Ag4La3SbO4S4 (space group I4mm, No. 107) by GGA-PBEsol => volume 17.6 Å³ per atom